DFT results

When Pd6CuAl2 (#69) is calculated with HSE12s, the theoretical energy gap is 0.00 eV.

We ran HSE06+D3 on a sheet of SbS2 (C2/m) (2 layers) and found that its theoretical energy gap is 1.95 eV.

When the point defect V_Ni^0 (site 1 of 3) in PtNi5Al6 (#47) (24-atom cell, from the pure elements) is calculated with DFT (r2SCAN), the formation energy E_f is 1.08 eV.

When TiMoW4PtAl (#6) is calculated with DFT (r2SCAN), the enthalpy of formation is -0.15 eV/atom.

When Cs5CuAs2 (10-10) (#166) (7.1 Å film) is calculated with DFT (r2SCAN), the ⟨dNN⟩ is 3.071 Å, the geometric slab thickness excluding atomic radii is 10.78 Å and the closest atom–atom distance is 2.269 Å.

We ran r2SCAN+SOC on V3W2Mo3 (100) (#71) (6.1 Å film) and found that its work function φ is 4.09 eV.

When Cu4MnSe4 (I-42m) is calculated with DFT-LDA, the net spin moment is 0.34 μB per atom.

We ran PBEsol+SOC on Ta2V2GaGe (#12) and found that its near-Fermi-level density of states (DOS, window half-width ≈ 0.4 eV) is 0.738 states/eV per atom.

When the (10-10) surface of FeCo5 (P-62m) (3.7 Å film) is calculated with DFT (PBEsol), the net spin moment is 1.98 μB per atom.

We ran DFT (r2SCAN) on CoSi31 (#146) (close pair) (remark: doubtful: the moment doesn't fit the electron count, so bands are partly filled on this k-mesh) and found that its M_tot per cell is 2.372 μB and its largest atomic spin magnetic moment is 1.639 μB.

We ran hybrid DFT (HSE06) on the point defect O_i^0 in Zr4RhGa (#97) (24-atom cell, from the pure elements) (remark: doubtful: it includes the strain energy of another functional's geometry) and found that its formation energy E_f is -4.47 eV.

We ran SG4 on Ba2HfZrSn4O14 (C2) and found that its atomic volume is 15.9 Å3/atom.

When the point defect Co_Cd in cadmium indate (#141) (1 in 4) is calculated with r2SCAN+rVV10, the substitutional energy is 0.85 eV.

When Ca4ZrPd5 (101) (#123) (10.1 Å film) is calculated with hybrid DFT (HSE06), the theoretical energy gap is 0.00 eV.

When the point defect Mg_In^0 (site 1 of 2) in MgRh4In3 (#139) (32-atom cell, from the pure elements) is calculated with DFT (PBEsol), the formation energy E_f is 0.08 eV.

When Ti3VIn2 (#38) is calculated with rSCAN (remark: doubtful), the near-Fermi-level density of states (DOS, window half-width ≈ 0.4 eV) is 0.683 states/eV per atom, the spin polarization around the Fermi energy is 4.57 % and the largest atomic spin magnetic moment is 2.037 μB.

When Ag7Cu2 (100) (#2) (14.4 Å film) is calculated with DFT (PBEsol) (remark: doubtful: a label or description may not fit the structure that was computed), the work function φ is 4.30 eV.

We ran PET-OMat-S (machine-learned potential) on In2Ga2AlN5 (100) (#5) (11.1 Å film) and found that its specific surface energy is 2.19 J/m².

We ran DFT (PBEsol) on KLuO2 (P63/mmc) and found that its elastic tensor component C13 is 34.58 GPa, its elastic tensor component C33 is 166.8 GPa, its elastic tensor component C44 is 35.30 GPa, its Poisson's ratio (Hill) is 0.246, its polycrystalline longitudinal sound velocity is 4.963 km s⁻¹ and its shear sound speed (polycrystalline) is 2.879 km s⁻¹.

We ran rev-vdW-DF2 on D022 VAl3 (I4/mmm) and found that its near-Fermi-level density of states (DOS, window half-width ≈ 0.4 eV) is 0.291 states/eV per atom.

We ran DFT (r2SCAN) on the point defect Au_Pt in CrPtPd6 (#123) (1 in 4) and found that its substitutional energy is -0.12 eV.

When Sb substituting for Co in FeCo2Ga (Fm-3m) (1 in 16) is calculated with BEEF-vdW (remark: doubtful: it includes the strain energy of another functional's geometry), the substitutional energy is 2.87 eV.

When TaIr4Al5 (101) (#123) (8.7 Å film) is calculated with SCAN+rVV10, the work function φ is 4.32 eV.

When the point defect Pt_Ni in trinickel silicide (#194) (1 in 18) is calculated with SOGGA11, the near-Fermi-level density of states (DOS, window half-width ≈ 0.4 eV) is 0.820 states/eV per atom.